Calculated properties

Crystal	Space group	System	Method	Remark	Result	expt.
WNi	Cmcm	-	PBEsol	-	density of states within about 0.2 eV of the Fermi energy 0.741 states/eV per atom; Drude plasma energy ħω_p averaged over directions 5.613 eV; product of resistivity and electron mean free path, averaged over directions 7.945 10⁻¹⁶ Ω m²	-
orthorhombic CrPt4V	Pmmm	-1.5% uniaxial strain along [010]	r2SCAN	doubtful	volume per atom 14.6 Å^3/atom	-
TaNb3C4	Pm-3m	-	HSE06	-	lowest ω_opt(Γ) (< 0 if imaginary) 176.1 cm^-1	-
tetragonal BeCd2HgTe4	I-42m	-	GAM	-	bulk elastic modulus 32 GPa	-
tetragonal TaTi2W3	P4/mmm	-	PBEsol	-	volume per atom 15.9 Å^3/atom	-
hexagonal FePV	P63/mmc	-	HSE06	-	volume per atom 11.0 Å^3/atom	-
tetragonal AuSbSr2	P4/mmm	-	TPSS	-	density of states within about 0.2 eV of the Fermi energy 0.308 states/eV per atom; mean carrier speed at the Fermi energy 6.366 10⁵ m/s; energy difference ΔE with respect to the Fm-3m phase 80.32 meV per atom	-
triclinic AgO4Se	P-1	-	HSE06	doubtful: it relaxed to a cell whose proportions differ from the given one's by over 8%; without LO-TO splitting	top zone-centre optical mode 966 cm^-1	-
TaV5	C2/m	-	PBEsol+DMFT	-	calculated E_gap 0.00 eV	-
orthorhombic MgS2SeSn2	Immm	-	SevenNet-l3i5 (machine-learned potential)	-	ΔHf -0.69 eV atom⁻¹	-
tetragonal HfPdZr2	P4/mmm	-	r2SCAN	-	ΔHf -0.36 eV atom⁻¹	-
monoclinic Ge2MoSi2V	Cm	-	PET-OMat-S (machine-learned potential)	-	S-wave velocity of the polycrystalline material 4.324 km/s; Debye temperature from elastic wave velocities 586.8 K	-
MgTe	F-43m	+2.4% uniaxial strain along [110], other dimensions held	HSE06+BSE	-	refractive index at λ = 589 nm from the Bethe–Salpeter equation 2.782	-
trigonal As2K3Na2Rb	P3m1	-3% uniaxial strain along [11-20], other dimensions held	PBEsol	without LO-TO splitting	top zone-centre optical mode 178 cm^-1	-
triclinic AlO3PSe	P1	-	r2SCAN+rVV10	-	volume per atom 17.5 Å^3/atom	-
trigonal Cd7MgSSe7	P3m1	-1.5% biaxial strain in the (0001) plane	mBEEF	-	volume per atom 28.0 Å^3/atom	-
CsRbAuSb	P21/m	on the lattice of CsRbAgSb	HSE06	-	calculated minimum direct band gap 1.539 eV	-
Ni4InGe3	Im-3m	on the lattice of Ni4AlGe3	r2SCAN+rVV10	-	magnetization M 0.00 Bohr magnetons per atom	-
rhombohedral In4SSe3Te2	R3m	on the lattice of Sb4SSe3Te2	LDA	-	calculated E_gap 0.00 eV	-
orthorhombic BiCuRb2	Cmcm	-	r2SCAN	-	lowest ω_opt(Γ) (< 0 if imaginary) 27.41 cm^-1	-
monoclinic AuSTe2	Cm	-	PBEsol	-	lowest ω_opt(Γ) (< 0 if imaginary) 55.91 cm^-1; electron MFP at 300 K 4.470 nm	-
rhombohedral Al2LaO6Y	R-3	-	SevenNet-l3i5 (machine-learned potential)	-	second-order elastic constant C44 39.16 GPa; polycrystalline Poisson's ratio ν (Hill average) 0.312; longitudinal sound speed in the polycrystalline material 6.763 km/s; S-wave velocity of the polycrystalline material 3.535 km/s; Debye temperature from elastic wave velocities 488.2 K	-
Mg4ZrAg	P4/mmm	-	SCAN	-	ΔHf -0.11 eV atom⁻¹	-
rock-salt CTi	-	-	GFN1-xTB (tight binding)	without LO-TO splitting	top zone-centre optical mode 380 cm^-1	-
Y3BiO4Se2	Amm2	-	revTPSS	doubtful: it includes the strain energy of another functional's geometry	mixing energy relative to Bi2O2Se and Y2O2Se in the I4/mmm structure 6.518 meV per atom	-
trigonal CN3Nb3V	P3m1	-	HSE06	-	density of states within about 0.2 eV of the Fermi energy 0.278 states/eV per atom	-
ZrAgZnIn	P4mm	-	PBEsol	-	Debye temperature from elastic wave velocities 278.1 K	-
monoclinic AcCs2LaOS3	Pm	-	r2SCAN	-	static dielectric constant 18.6	-
rhombohedral Al2MgO6Sn	R3	+1.5% biaxial strain in the (0001) plane, other dimensions held	r2SCAN	-	calculated E_gap 3.90 eV	-
trigonal Al2MgSi2	P-3m1	-	r2SCAN	doubtful	phonon-limited basal-plane resistivity at 300 K 81.99 μΩ-cm; c-axis electron-phonon resistivity at 300 K 63.57 μΩ-cm; λe-ph 0.271; electron MFP at 300 K 10.36 nm	-
cubic Ge2Pt	Fm-3m	-	HSE06	-	calculated E_gap 0.00 eV	Ge2Pt (Pnnm): band gap 0 eV (metallic, no gap)
Sr2MnO3	Immm	+1% uniaxial strain along [010], other dimensions held	MS1	-	magnetization M 0.55 Bohr magnetons per atom	-